Relaxed structures from a DFT study of interstitial C near the interface of SiO2 on the polar faces of 4H-SiC (model 3)

They can include metastable forms and reference structures, such as a clean host or a free molecule. Learned potentials proposed many of the starting structures, and made any amorphous part.

A periodic cell (C92H8O62Si119), relaxed in r2SCAN:
281
Lattice="11.0972 0 0 -0.4268 11.089 0 -0.2774 0.1456 26.3739" pbc="T T T"
C 4.139 4.514 0.597
C 3.283 7.488 0.6
C 5.507 9.644 0.646
C 8.032 0.797 0.668
C 5.039 1.541 0.696
C 10.139 3.03 0.727
C 7.149 3.777 0.677
C 0.057 0.106 0.763
C 1.982 2.206 0.755
C 1.166 5.223 0.751
C 9.315 5.999 0.791
C 6.331 6.727 0.752
C 8.527 8.979 0.8
C 2.411 10.42 0.832
C 0.401 8.146 0.86
Si 3.73 2.771 1.234
Si 9.779 1.284 1.279
Si 6.745 2.041 1.311
Si 0.739 3.505 1.34
Si 8.863 4.263 1.317
Si 5.862 4.995 1.298
Si 2.876 5.746 1.269
Si 5.018 7.946 1.29
Si 7.171 10.182 1.337
Si 4.188 10.896 1.268
Si -0.08 6.455 1.398
Si 8.034 7.212 1.363
Si 2.064 8.665 1.41
Si 10.281 9.458 1.363
Si 1.641 0.569 1.619
C 9.736 1.288 3.2
C 6.737 2.032 3.197
C 3.735 2.773 3.164
C 0.756 3.505 3.233
C 8.867 4.247 3.213
C 5.871 4.991 3.189
C 2.895 5.737 3.181
C 8.028 7.22 3.235
C 5.022 7.949 3.191
C 7.177 10.165 3.214
C 4.18 10.895 3.188
C -0.086 6.458 3.272
C 2.063 8.678 3.285
C 10.193 9.435 3.261
C 1.628 0.554 3.41
Si 6.314 0.304 3.835
Si 8.449 2.519 3.836
Si 5.447 3.266 3.818
Si 2.469 4.008 3.83
Si 7.588 5.48 3.839
Si 4.595 6.224 3.83
Si 6.734 8.439 3.844
Si 3.357 1.057 3.883
Si 0.322 1.799 3.906
Si 10.575 4.739 3.871
Si 1.624 6.951 3.879
Si 9.742 7.709 3.877
Si 3.761 9.179 3.868
Si 0.778 9.896 3.942
Si 8.894 10.656 3.857
C 6.314 0.298 5.732
C 8.447 2.519 5.734
C 5.453 3.263 5.718
C 2.473 4.005 5.735
C 7.589 5.481 5.735
C 4.598 6.223 5.728
C 6.733 8.434 5.738
C 3.343 1.051 5.771
C 0.331 1.792 5.786
C 10.582 4.742 5.762
C 1.624 6.956 5.769
C 9.731 7.703 5.768
C 3.756 9.18 5.761
C 0.771 9.907 5.817
C 8.879 10.651 5.755
Si 6.734 2.027 6.348
Si 1.622 0.558 6.405
Si 9.723 1.288 6.381
Si 3.753 2.779 6.37
Si 0.768 3.517 6.389
Si 8.873 4.247 6.362
Si 5.877 4.989 6.351
Si 2.899 5.725 6.378
Si -0.085 6.47 6.391
Si 8.02 7.207 6.367
Si 5.027 7.942 6.373
Si 2.053 8.676 6.411
Si 10.154 9.421 6.411
Si 7.168 10.154 6.367
Si 4.186 10.9 6.384
C 6.73 2.021 8.232
C 8.88 4.251 8.242
C 5.872 4.988 8.237
C 1.616 0.558 8.3
C 9.725 1.282 8.258
C 3.744 2.776 8.253
C 0.771 3.516 8.277
C 2.893 5.727 8.269
C -0.081 6.479 8.281
C 8.023 7.207 8.251
C 5.021 7.936 8.261
C 2.045 8.679 8.3
C 10.154 9.424 8.303
C 7.167 10.144 8.256
C 4.174 10.896 8.266
Si 7.164 3.755 8.838
Si 10.999 0.061 8.933
Si 8.017 0.785 8.865
Si 5.013 1.54 8.876
Si 2.05 2.286 8.923
Si 10.155 3.005 8.878
Si 4.162 4.492 8.891
Si 1.189 5.242 8.915
Si 9.308 5.982 8.884
Si 6.318 6.715 8.871
Si 3.316 7.442 8.924
Si 0.339 8.2 8.948
Si 8.452 8.919 8.921
Si 5.455 9.661 8.886
Si 2.468 10.406 8.92
C 8.009 0.772 10.738
C 7.167 3.755 10.702
C 6.324 6.717 10.748
C -0.107 0.068 10.845
C 5.001 1.537 10.761
C 2.051 2.291 10.832
C 10.154 2.994 10.757
C 4.151 4.492 10.785
C 1.18 5.244 10.814
C 9.323 5.985 10.769
C 3.305 7.436 10.833
C 8.461 8.908 10.836
C 5.45 9.654 10.77
C 2.462 10.409 10.815
C 0.343 8.213 10.869
Si 6.728 2.023 11.291
Si 8.885 4.248 11.314
Si 5.881 4.987 11.311
Si 1.613 0.562 11.445
Si 9.673 1.295 11.432
Si 0.745 3.518 11.417
Si 8.03 7.161 11.439
Si 5.03 7.924 11.391
Si 7.161 10.14 11.392
Si 4.178 10.893 11.398
Si 3.767 2.782 11.474
Si 2.874 5.705 11.475
Si -0.082 6.481 11.467
Si 2.056 8.7 11.497
Si 10.155 9.44 11.519
C 6.72 2.001 13.102
C 8.909 4.259 13.135
C 5.861 4.992 13.127
C 1.612 0.594 13.329
C 0.713 3.523 13.297
C 5.033 7.891 13.262
C 7.145 10.114 13.267
C 4.195 10.887 13.283
C 9.618 1.304 13.359
C 2.864 5.684 13.431
C -0.06 6.492 13.387
C 8.033 7.115 13.366
C 2.086 8.728 13.435
C 3.797 2.787 13.457
C 10.16 9.465 13.483
Si 6.328 0.336 13.78
Si 0.244 1.8 13.849
Si 4.63 6.15 13.848
Si 6.745 8.355 13.847
Si 3.366 1.028 13.928
Si 8.289 2.659 13.866
Si 5.652 3.307 13.898
Si 10.515 4.764 13.89
Si 7.541 5.272 13.886
Si 2.392 3.922 14.047
Si 1.651 7.002 14.039
Si 9.719 7.688 14.021
Si 3.86 9.164 13.973
Si 8.783 10.664 14.004
Si 0.81 9.999 14.074
C 7.17 3.736 15.115
O 6.447 0.546 15.398
O 0.098 1.871 15.462
O 10.205 4.825 15.519
O 4.824 5.969 15.458
H 9.705 7.655 15.505
O 6.71 8.244 15.473
O 3.428 0.842 15.552
O 4.23 9.13 15.608
O 8.461 10.67 15.639
O 2.053 3.647 15.683
O 1.763 7.203 15.678
O 1.012 10.249 15.722
H 7.175 3.73 16.199
Si 1.018 2.654 16.529
Si 5.555 8.725 16.503
Si 7.111 11.089 16.459
Si 2.398 0.17 16.604
Si 10.501 4.879 17.106
Si 4.689 6.033 17.052
Si 1.845 6.763 17.234
O 1.711 1.454 17.346
O 6.303 9.934 17.288
O 7.915 1.188 17.466
O 0.002 3.431 17.52
O 0.568 5.879 17.504
O 3.161 5.884 17.499
O 5.229 7.501 17.514
O 5.46 4.777 17.687
O 2.713 10.522 17.822
O 9.301 5.48 18.02
O 1.8 7.853 18.427
Si 7.591 1.667 18.953
O 7 3.17 18.982
Si 5.661 4.062 19.118
Si 9.598 6.254 19.444
O 10.473 7.64 19.433
Si 2.564 10.509 19.435
O 4.417 3.125 19.559
O 6.529 0.671 19.682
Si 0.878 8.21 19.727
O 8.98 1.648 19.781
O 1.133 9.819 19.843
O 3.819 9.592 19.922
O 8.138 6.64 20.008
O 3.039 0.91 20.083
O 5.853 5.244 20.193
O 10.415 5.162 20.342
O 5.873 7.864 20.583
Si 3.821 2.172 20.738
Si 6.71 6.49 20.743
Si 4.755 8.935 21.067
O 1.326 7.615 21.179
Si 6.266 0.615 21.293
Si 9.032 1.719 21.389
O 5.018 1.569 21.651
O 2.914 3.067 21.726
O 9.388 3.216 21.844
Si 10.359 4.502 21.816
O 5.551 10.18 21.758
O 10.113 0.704 21.997
O 7.582 1.26 21.981
O 2.791 5.711 22.089
O 3.773 8.157 22.08
O 7.013 6.113 22.291
Si 2.437 7.28 22.31
O 0.695 4.15 22.448
Si 2.301 4.261 22.617
O 9.648 5.588 22.758
O 8.604 9.717 23.06
Si 8.205 5.928 23.352
Si 9.489 11.055 23.419
O 1.97 7.577 23.873
O 8.456 7.325 24.071
Si 7.833 8.781 24.142
O -0.115 11.195 24.051
O 2.741 4.195 24.193
O 6.232 8.679 24.285
O 8.984 0.743 24.494
O 7.842 4.899 24.522
O 5.319 4.202 24.603
O 7.148 2.45 24.653
O 3.825 9.18 24.718
O 5.894 11.15 24.682
O 4.064 6.445 24.758
Si 3.934 4.855 25.099
Si 3.12 7.747 25.062
Si 5.283 9.714 25.148
Si 7.557 1.009 25.192
Si 6.784 3.9 25.201
O 9.75 9.443 25.442
Si 0.814 0.44 25.546
O 1.393 2.002 25.71
C 8.565 9.214 25.761
O 1.708 10.557 25.79
H 4.765 1.679 25.97
H 9.9 3.199 26.003
H 0.823 5.369 26.027
H 6.081 6.876 26.029
H 9.072 6.168 26.072
H 0.188 8.253 26.145

A periodic cell (C92H8O62Si119, charge +2), relaxed in r2SCAN:
281
Lattice="11.0972 0 0 -0.4268 11.089 0 -0.2774 0.1456 26.3739" pbc="T T T"
C 0.469 0.079 0.083
C 3.297 7.474 0.526
C 4.136 4.498 0.576
C 5.537 9.641 0.636
C 8.001 0.79 0.663
C 5.033 1.528 0.686
C 2.027 2.22 0.667
C 10.121 2.991 0.74
C 7.139 3.76 0.661
C 1.161 5.216 0.701
C 6.311 6.699 0.732
C 2.52 10.399 0.72
C 9.302 5.96 0.774
C 0.325 8.181 0.782
C 8.479 8.941 0.807
C 10.27 11.059 0.963
Si 3.769 2.788 1.246
Si 2.879 5.737 1.231
Si 6.715 2.047 1.308
Si 0.733 3.5 1.298
Si 8.835 4.253 1.325
Si 5.853 4.979 1.29
Si 8.007 7.161 1.341
Si 5.022 7.936 1.272
Si 2.056 8.644 1.3
Si 4.269 10.881 1.283
Si 9.544 1.394 1.449
Si -0.099 6.43 1.355
Si 7.166 10.172 1.368
Si 1.848 0.586 1.522
Si 10.126 9.222 1.561
C 2.887 5.731 3.143
C 6.726 2.024 3.193
C 3.728 2.762 3.15
C 0.756 3.488 3.184
C 8.851 4.237 3.211
C 5.859 4.977 3.177
C -0.095 6.452 3.232
C 8.013 7.207 3.221
C 5.013 7.939 3.168
C 2.049 8.675 3.193
C 7.166 10.158 3.231
C 4.182 10.886 3.178
C 1.6 0.529 3.291
C 9.695 1.291 3.274
C 10.163 9.403 3.348
Si 5.438 3.26 3.827
Si 2.462 4.007 3.816
Si 7.568 5.472 3.846
Si 4.584 6.214 3.82
Si 1.618 6.944 3.848
Si 3.752 9.162 3.845
Si 6.306 0.3 3.858
Si 3.357 1.047 3.867
Si 0.317 1.8 3.888
Si 8.407 2.54 3.89
Si 10.569 4.728 3.855
Si 9.713 7.647 3.92
Si 6.718 8.423 3.851
Si 0.786 9.872 3.923
Si 8.851 10.644 3.919
C 6.301 0.293 5.736
C 3.32 1.039 5.738
C 5.44 3.253 5.712
C 2.461 4.001 5.709
C 10.576 4.731 5.739
C 7.576 5.473 5.729
C 4.587 6.215 5.709
C 1.613 6.955 5.736
C 6.721 8.425 5.734
C 3.74 9.169 5.731
C 0.329 1.778 5.755
C 8.429 2.517 5.755
C 9.718 7.681 5.781
C 0.767 9.904 5.786
C 8.864 10.642 5.778
Si 1.611 0.548 6.405
Si 9.715 1.284 6.393
Si 6.716 2.021 6.369
Si 3.737 2.773 6.364
Si 0.762 3.509 6.383
Si 8.864 4.248 6.373
Si 5.862 4.983 6.355
Si 2.889 5.722 6.37
Si -0.087 6.456 6.395
Si 8 7.194 6.384
Si 5.012 7.931 6.371
Si 2.045 8.667 6.405
Si 10.147 9.41 6.42
Si 7.149 10.142 6.388
Si 4.169 10.888 6.378
C 6.718 2.017 8.233
C 3.731 2.767 8.236
C 8.873 4.249 8.239
C 5.861 4.984 8.229
C 5.008 7.931 8.249
C 4.159 10.889 8.25
C 1.604 0.55 8.284
C 9.72 1.279 8.254
C 0.762 3.508 8.261
C 2.882 5.721 8.252
C -0.087 6.47 8.273
C 8.012 7.2 8.252
C 2.034 8.672 8.284
C 10.148 9.416 8.296
C 7.155 10.137 8.258
Si 7.154 3.753 8.843
Si 10.99 0.055 8.937
Si 8.008 0.78 8.87
Si 5 1.534 8.876
Si 2.04 2.279 8.921
Si 10.148 3.003 8.883
Si 4.151 4.486 8.888
Si 1.182 5.234 8.916
Si 9.3 5.979 8.892
Si 6.305 6.71 8.876
Si 3.305 7.435 8.923
Si 8.443 8.913 8.929
Si 5.441 9.654 8.889
Si 2.456 10.398 8.918
Si 0.331 8.192 8.951
C 8.002 0.769 10.733
C 7.159 3.755 10.698
C 6.314 6.714 10.746
C 10.981 0.063 10.838
C 4.991 1.533 10.75
C 2.042 2.287 10.82
C 10.147 2.992 10.753
C 4.143 4.488 10.774
C 1.175 5.24 10.808
C 9.316 5.983 10.768
C 3.296 7.432 10.825
C 8.454 8.904 10.832
C 5.439 9.649 10.765
C 2.451 10.405 10.803
C 0.334 8.208 10.862
Si 6.719 2.021 11.288
Si 8.878 4.246 11.319
Si 5.871 4.984 11.314
Si 1.604 0.558 11.443
Si 9.665 1.292 11.435
Si 0.738 3.515 11.418
Si 8.021 7.159 11.447
Si 5.019 7.918 11.398
Si 7.152 10.137 11.393
Si 4.167 10.89 11.393
Si 3.758 2.779 11.472
Si 2.871 5.701 11.48
Si -0.087 6.478 11.471
Si 2.047 8.696 11.496
Si 10.147 9.437 11.523
C 6.713 2.001 13.094
C 8.903 4.258 13.137
C 5.854 4.99 13.126
C 1.603 0.592 13.32
C 0.708 3.522 13.293
C 5.024 7.886 13.266
C 7.137 10.113 13.261
C 4.185 10.886 13.268
C 9.611 1.303 13.354
C 3.79 2.786 13.443
C 2.865 5.68 13.434
C -0.064 6.491 13.385
C 8.024 7.114 13.369
C 2.078 8.726 13.425
C 10.152 9.464 13.48
Si 6.317 0.336 13.77
Si 0.238 1.799 13.848
Si 3.358 1.029 13.916
Si 8.281 2.657 13.866
Si 5.645 3.304 13.895
Si 10.512 4.763 13.892
Si 7.533 5.269 13.889
Si 4.631 6.144 13.871
Si 6.736 8.357 13.853
Si 2.387 3.918 14.046
Si 1.65 7 14.037
Si 9.713 7.687 14.024
Si 3.85 9.166 13.966
Si 8.774 10.666 14.004
Si 0.805 9.997 14.071
C 7.16 3.731 15.113
O 6.426 0.551 15.383
O 3.423 0.855 15.537
O 0.092 1.872 15.46
O 10.21 4.83 15.521
O 4.856 5.942 15.48
H 9.702 7.655 15.506
O 6.694 8.263 15.477
O 4.215 9.154 15.596
O 8.446 10.688 15.636
O 2.052 3.642 15.676
O 1.779 7.2 15.671
O 1.017 10.248 15.714
H 7.166 3.726 16.199
Si 7.092 11.109 16.449
Si 1.018 2.651 16.528
Si 5.535 8.757 16.5
Si 2.403 0.174 16.591
Si 10.517 4.886 17.106
Si 4.706 6.054 17.078
Si 1.869 6.758 17.226
O 1.709 1.449 17.342
O 6.287 9.962 17.287
O 7.874 1.228 17.442
O 0.013 3.438 17.522
O 0.581 5.893 17.506
O 3.171 5.858 17.489
O 5.187 7.547 17.512
O 5.523 4.889 17.82
O 2.742 10.538 17.801
O 9.325 5.488 18.032
O 1.852 7.863 18.41
Si 7.583 1.68 18.939
O 7.041 3.196 19.03
Si 5.738 4.131 19.225
Si 9.647 6.286 19.432
O 10.527 7.664 19.415
Si 2.601 10.544 19.41
O 6.523 0.693 19.69
O 8.987 1.599 19.745
O 4.478 3.207 19.659
Si 0.928 8.235 19.698
O 1.179 9.844 19.834
O 3.856 9.635 19.909
O 8.205 6.7 20.008
O 3.093 0.946 20.059
O 6.009 5.239 20.374
O 10.435 5.203 20.37
O 5.917 7.906 20.467
Si 3.868 2.184 20.761
Si 6.799 6.591 20.77
Si 4.807 8.947 21.01
O 1.375 7.638 21.159
Si 6.289 0.604 21.299
Si 9.049 1.692 21.341
O 5.045 1.553 21.693
O 2.921 3.016 21.776
O 9.421 3.176 21.802
Si 10.357 4.486 21.806
O 5.593 10.164 21.767
O 10.153 0.676 21.933
O 7.631 1.21 21.993
O 2.815 5.686 22.04
O 3.859 8.109 22.013
Si 2.508 7.266 22.241
O 0.695 4.138 22.444
O 7.137 6.485 22.364
Si 2.298 4.257 22.585
O 9.623 5.494 22.816
O 9.046 9.631 23.327
Si 8.256 6.032 23.418
Si 9.689 11.114 23.383
O 0.617 0.132 23.814
O 2.101 7.571 23.834
O 2.71 4.222 24.178
O 8.776 7.277 24.307
Si 8.23 8.757 24.419
O 9.22 0.783 24.515
O 7.651 5.035 24.519
O 6.619 8.691 24.494
O 7.383 2.484 24.649
O 5.265 3.951 24.625
O 4.111 9.044 24.625
O 4.192 6.353 24.732
O 6.062 11.148 24.659
Si 3.277 7.685 24.981
Si 1.402 0.552 25.125
Si 3.95 4.776 25.066
Si 5.494 9.689 25.139
Si 7.727 1.01 25.152
Si 6.782 3.868 25.173
O 1.654 2.109 25.56
O 2.153 10.634 25.61
O 8.659 9.407 25.841
H 4.784 1.665 25.962
H 9.805 3.091 26.017
H 0.824 5.373 25.976
H 6.076 6.838 26.012
H 9.043 6.116 26.058
H -0.054 8.35 26.064

A periodic cell (C92H8O62Si119, charge +2), relaxed in r2SCAN:
281
Lattice="11.0972 0 0 -0.4268 11.089 0 -0.2774 0.1456 26.3739" pbc="T T T"
C 4.141 4.516 0.602
C 3.324 7.506 0.568
C 0.06 0.088 0.714
C 8.046 0.834 0.666
C 5.042 1.568 0.716
C 1.979 2.217 0.746
C 10.156 3.045 0.72
C 7.159 3.805 0.678
C 1.18 5.249 0.731
C 5.526 9.697 0.677
C 9.318 5.998 0.781
C 6.328 6.744 0.759
C 0.389 8.192 0.784
C 2.441 10.438 0.827
C 8.472 8.983 0.854
Si 9.791 1.308 1.283
Si 6.741 2.079 1.331
Si 3.732 2.787 1.257
Si 0.752 3.53 1.341
Si 8.873 4.254 1.337
Si 5.85 4.997 1.315
Si 2.894 5.762 1.264
Si 5.03 7.977 1.304
Si 4.197 10.94 1.312
Si -0.067 6.471 1.373
Si 7.998 7.085 1.445
Si 2.094 8.677 1.375
Si 10.401 9.518 1.431
Si 7.122 10.292 1.4
Si 1.663 0.584 1.614
C 9.751 1.3 3.192
C 6.745 2.05 3.205
C 3.736 2.785 3.172
C 0.767 3.522 3.225
C 8.875 4.258 3.217
C 5.875 5.002 3.196
C 2.905 5.754 3.171
C -0.077 6.479 3.242
C 5.03 7.968 3.191
C 7.185 10.188 3.233
C 4.184 10.915 3.207
C 8.032 7.225 3.262
C 2.066 8.687 3.252
C 10.181 9.441 3.256
C 1.63 0.564 3.397
Si 5.447 3.278 3.84
Si 2.476 4.025 3.842
Si 4.599 6.238 3.843
Si 6.311 0.331 3.869
Si 3.359 1.075 3.904
Si 0.333 1.818 3.916
Si 8.458 2.531 3.853
Si 10.588 4.753 3.875
Si 7.586 5.468 3.872
Si 1.636 6.962 3.879
Si 9.754 7.702 3.895
Si 6.729 8.455 3.869
Si 3.764 9.193 3.878
Si 0.802 9.91 3.95
Si 8.896 10.687 3.882
C 6.32 0.31 5.745
C 8.457 2.526 5.738
C 5.459 3.271 5.726
C 2.48 4.018 5.735
C 7.595 5.487 5.745
C 4.605 6.234 5.729
C 6.74 8.446 5.743
C 3.344 1.061 5.776
C 0.339 1.803 5.784
C 10.591 4.756 5.756
C 1.63 6.967 5.76
C 9.74 7.713 5.766
C 3.758 9.19 5.759
C 0.775 9.915 5.809
C 8.889 10.662 5.758
Si 1.627 0.57 6.421
Si 9.734 1.3 6.399
Si 6.742 2.039 6.369
Si 3.757 2.789 6.387
Si 0.777 3.529 6.401
Si 8.886 4.255 6.377
Si 5.879 4.998 6.369
Si 2.905 5.736 6.39
Si -0.074 6.479 6.404
Si 8.026 7.216 6.384
Si 5.03 7.951 6.388
Si 2.059 8.683 6.423
Si 10.161 9.43 6.428
Si 7.176 10.165 6.388
Si 4.187 10.91 6.401
C 6.739 2.028 8.239
C 8.89 4.256 8.245
C 5.88 4.995 8.242
C 1.622 0.563 8.303
C 9.735 1.288 8.264
C 3.751 2.782 8.258
C 0.779 3.522 8.278
C 2.9 5.735 8.269
C -0.073 6.487 8.281
C 8.033 7.214 8.254
C 5.028 7.945 8.263
C 2.051 8.688 8.3
C 10.163 9.43 8.306
C 7.177 10.152 8.262
C 4.18 10.903 8.27
Si 8.027 0.792 8.882
Si 5.021 1.546 8.892
Si 2.058 2.292 8.937
Si 10.165 3.011 8.893
Si 7.173 3.761 8.852
Si 4.168 4.498 8.903
Si 1.196 5.248 8.925
Si 9.318 5.988 8.895
Si 6.326 6.722 8.881
Si 3.323 7.449 8.934
Si 8.462 8.926 8.936
Si 5.463 9.67 8.898
Si 2.476 10.412 8.935
Si -0.09 0.067 8.95
Si 0.347 8.206 8.962
C 8.02 0.776 10.748
C 7.177 3.757 10.708
C 6.334 6.721 10.749
C 5.011 1.54 10.77
C 2.06 2.294 10.838
C 10.164 2.996 10.765
C 4.159 4.495 10.787
C 1.185 5.246 10.814
C 9.333 5.988 10.771
C 3.313 7.441 10.833
C 8.473 8.912 10.84
C 5.46 9.661 10.773
C 2.472 10.413 10.823
C -0.097 0.071 10.854
C 0.353 8.215 10.875
Si 6.738 2.024 11.308
Si 8.896 4.251 11.325
Si 5.891 4.99 11.316
Si 0.753 3.521 11.43
Si 8.04 7.164 11.445
Si 5.039 7.93 11.393
Si 7.171 10.143 11.405
Si 4.189 10.895 11.415
Si 1.623 0.566 11.462
Si 9.684 1.297 11.451
Si 3.777 2.785 11.487
Si 2.878 5.709 11.477
Si -0.073 6.483 11.479
Si 2.067 8.704 11.51
Si 10.166 9.443 11.534
C 6.731 1.998 13.117
C 8.921 4.26 13.143
C 5.872 4.993 13.128
C 1.625 0.595 13.343
C 0.723 3.524 13.307
C 5.045 7.894 13.254
C 7.157 10.112 13.276
C 4.208 10.883 13.299
C 9.63 1.303 13.376
C 2.866 5.685 13.417
C -0.052 6.491 13.396
C 8.046 7.114 13.361
C 2.098 8.728 13.442
C 3.809 2.787 13.463
C 10.174 9.464 13.491
Si 6.341 0.332 13.801
Si 4.631 6.154 13.822
Si 6.757 8.349 13.847
Si 3.381 1.028 13.943
Si 0.258 1.802 13.868
Si 8.3 2.661 13.878
Si 5.663 3.31 13.908
Si 10.525 4.763 13.905
Si 7.551 5.275 13.889
Si 1.66 7.003 14.044
Si 9.728 7.688 14.029
Si 3.874 9.155 13.989
Si 8.795 10.659 14.019
Si 2.406 3.925 14.05
Si 0.825 9.999 14.089
C 7.184 3.741 15.118
O 6.465 0.526 15.422
O 4.781 5.993 15.425
O 0.12 1.879 15.481
O 10.214 4.818 15.538
H 9.707 7.651 15.511
O 6.731 8.211 15.468
O 3.451 0.835 15.566
O 4.249 9.086 15.625
O 2.079 3.655 15.687
O 1.77 7.206 15.682
O 1.033 10.248 15.736
O 8.474 10.643 15.653
H 7.189 3.734 16.202
Si 1.053 2.659 16.541
Si 5.576 8.658 16.512
Si 7.121 11.04 16.477
Si 2.421 0.167 16.619
Si 4.662 5.966 17.012
Si 10.52 4.878 17.123
Si 1.843 6.778 17.241
O 6.314 9.876 17.3
O 1.743 1.457 17.36
O 7.935 1.125 17.506
O 0.056 3.448 17.543
O 5.313 4.562 17.478
O 0.543 5.929 17.515
O 3.146 5.888 17.514
O 5.282 7.402 17.508
O 2.73 10.515 17.845
O 9.322 5.434 18.076
O 1.812 7.856 18.453
O 6.926 3.14 18.942
Si 7.573 1.661 18.956
Si 5.558 3.998 18.966
O 10.465 7.672 19.441
Si 9.592 6.285 19.453
Si 2.597 10.487 19.454
O 4.37 3.094 19.585
O 6.553 0.649 19.729
Si 0.881 8.205 19.741
O 8.947 1.738 19.822
O 5.689 5.369 19.799
O 3.886 9.595 19.94
O 1.173 9.803 19.895
O 8.112 6.667 19.974
O 3.043 0.872 20.137
O 10.392 5.284 20.47
Si 6.657 6.356 20.592
O 5.91 7.789 20.725
Si 3.806 2.146 20.775
Si 4.793 8.905 21.085
O 1.308 7.599 21.211
Si 6.275 0.597 21.328
Si 8.98 1.867 21.416
O 5.021 1.545 21.684
O 2.878 3.032 21.769
O 5.615 10.141 21.811
O 9.244 3.374 21.878
Si 10.308 4.594 21.916
O 6.953 5.433 21.936
O 7.604 1.234 22.039
O 10.187 1.027 22.095
O 2.778 5.689 22.11
O 3.775 8.15 22.08
Si 2.448 7.266 22.304
O 0.643 4.175 22.52
Si 2.264 4.246 22.633
O 8.886 9.791 22.815
O 9.567 5.602 22.956
O 7.817 7.423 23.034
Si 7.977 5.818 23.104
Si 9.55 11.187 23.362
Si 7.958 8.824 23.654
O 2.068 7.579 23.903
O -0.123 11.073 24.105
O 2.712 4.188 24.216
O 8.93 0.491 24.539
O 7.548 5.24 24.55
O 6.715 9.13 24.588
O 6.183 0.321 24.734
O 7.508 2.611 24.662
O 5.275 3.964 24.653
O 4.112 9.068 24.659
O 4.177 6.367 24.752
Si 3.266 7.705 25.032
O 9.133 8.534 25.023
Si 3.946 4.78 25.096
Si 7.572 1.091 25.185
Si 6.795 3.955 25.201
Si 5.38 9.887 25.202
Si 0.879 0.438 25.537
O 1.394 2.008 25.695
O 1.788 10.58 25.769
H 4.756 1.702 25.994
H 9.908 3.223 25.996
H 0.85 5.382 26.006
H 6.114 6.875 26.039
H 9.022 6.118 26.062
H 0.18 8.354 26.064
C 8.639 8.874 26.066
